First-principles data

hexagonal Ba1 H3 Na1 Pt1 (P6₃/mmc) by DFT (r2SCAN) → net moment 0.0 μB per atom
hexagonal F1 H4 N1 (P6₃mc) by r2SCAN+rVV10 → net moment 0.0 μB per atom
orthorhombic Bi2 Hg1 Pb5 (Pmm2) by r2SCAN+rVV10 → net moment 0.0 μB per atom
NaVWO6 (P1) by DFT (r2SCAN) → net moment 0.0 μB per atom